We ran HSE06 on Sb on the S site (4-fold site) in monoclinic Ba2Cu3VS6 (C2/c, No. 15) (1 in every 12 substituted) (remark: doubtful: it includes the strain energy of another functional's geometry) and found that its substitution energy E_sub is 2.51 eV.

We ran vdW-DF-cx on Cl on the N site in tetragonal BaPdN (P4_2/mmc, No. 131) (1 in every 8 substituted) (remark: doubtful: it includes the strain energy of another functional's geometry) and found that its substitution energy E_sub is -0.50 eV.